First-principles data

PBEsol run on Nb₂MoRu [Fm-3m, cubic] finished: λ_e-ph = 0.300, conduction-electron mean free path at room temperature = 13.87 nm
r²SCAN run on MgBe₂Zn₂S₅ [R3m, rhombohedral] finished: volume = 18 Å³ per atom
mBEEF run on TaRh₄Al₅ [P4/mmm, tetragonal] finished: calculated bandgap energy = 0.0 eV
PET-OMat-S+D3(BJ) (machine-learned potential) run on PSeBr [R3m, rhombohedral] finished: G_Hill = 13.47 GPa, Young's modulus E in the Hill approximation = 34.11 GPa, elastic stiffness constant C11 = 71.71 GPa, elastic stiffness constant C12 = 27.84 GPa, elastic stiffness constant C13 = 6.05 GPa, elastic stiffness constant C33 = 28.15 GPa
PET-OMat-S (machine-learned potential) run on Mg₃Zr [Cmmm, orthorhombic] finished: E_form = 0.1 eV atom⁻¹
mBEEF run on HfZrCN [P-6m2, hexagonal] (remark: doubtful: it includes the strain energy of another functional's geometry) finished: E_form = -1.3 eV atom⁻¹
PBEsol run on Na₂GaI₃ [Immm, orthorhombic] finished: directional harmonic mean hole mass ⟨1/m_h*⟩⁻¹ = 0.547 m₀, G_Hill = 9.01 GPa, Young's modulus E in the Hill approximation = 23.22 GPa, isotropic Poisson ratio (VRH) = 0.289, longitudinal acoustic velocity (polycrystalline average) = 2.709 km/s
PET-MAD-S 1.6 (machine-learned potential) run on CsMg₄Bi₃ [P4/mmm, tetragonal] finished: E_form = -0.5 eV atom⁻¹
HSE12s run on Zr2AuZn [P4/mmm] (remark: without LO-TO splitting) finished: highest phonon wavenumber at q = 0 (without LO–TO splitting) = 178 cm⁻¹
r²SCAN run on Dy2CuAu [Fm-3m] finished: net magnetic moment μ = 2.4 μB per atom
AM05 run on KTlPb₂Br₆ [R3, rhombohedral] finished: calculated direct band gap = 2.421 eV
mTASK run on Li2InGaS3Se [P1] finished: directional harmonic mean hole mass ⟨1/m_h*⟩⁻¹ = 0.776 m₀
PBEsol run on Ag₂ZnSiS₂Te₂ [Fmm2, orthorhombic] finished: bulk modulus K = 58 GPa
LDA run on B₂PN [R3m, rhombohedral] finished: bulk modulus K = 233 GPa
PET-MAD-S 1.6+D3(BJ) (machine-learned potential) run on fluorine [R-3m, rhombohedral] (remark: without LO-TO splitting) finished: highest phonon wavenumber at q = 0 (without LO–TO splitting) = 1004 cm⁻¹
rVV10 run on rock salt cadmium oxide finished: mass per unit volume = 7.805 g/cc, average nearest-neighbor distance = 2.390 Å, lattice parameter a = 4.781 Å, average nearest-neighbor distance around Cd (CN = 2) = 2.391 Å; vs experiment: density = 8.15 g/cm³ (293 K, crystalline), a = 4.69 Å
HSE06 run on GeSn₉ [R3m, rhombohedral], (0001) plane strained biaxially by -1.5% finished: DOS within ~0.2 eV of E_F = 0.028 states/eV per atom, total energy per atom referenced to zero strain = 5.056 meV atom⁻¹, mean in-plane normal stress in the tension-positive convention = -1.636 GPa
TM run on Zr₂S₃Te [P3m1, trigonal], (0001) plane strained biaxially by +1% finished: DOS within ~0.2 eV of E_F = 0.242 states/eV per atom
PBEsol run on Sr₃CaSO₃ [Amm2, orthorhombic] finished: direction-averaged optical dielectric constant = 4.330, n_avg (long-wavelength limit, mean over directions) = 2.081
PBEsol run on YScO₂ [R-3m, rhombohedral] finished: mass per unit volume = 4.212 g/cc, average nearest-neighbor distance = 2.068 Å, lattice parameter a = 3.536 Å, unit cell dimension c = 18.12 Å, average of the 6 shortest interatomic distances from the Y site = 2.284 Å
PBEsol run on Ra₂YBiO₆ [C2/m, monoclinic] finished: direction-averaged optical dielectric constant = 4.922, n_avg (long-wavelength limit, mean over directions) = 2.219
rMGGAC run on Al₃P₂As [Imm2, orthorhombic], (001) plane strained biaxially by +0.8% finished: calculated direct band gap = 2.323 eV
PBEsol run on Ir₂RhPt [Pmm2, orthorhombic] finished: softest optical mode frequency at q = 0 (negative if unstable) = 106.4 cm⁻¹, λ_e-ph = 0.351, conduction-electron mean free path at room temperature = 7.979 nm
PBEsol run on HfAuIn [F-43m, cubic] finished: E_form = -0.4 eV atom⁻¹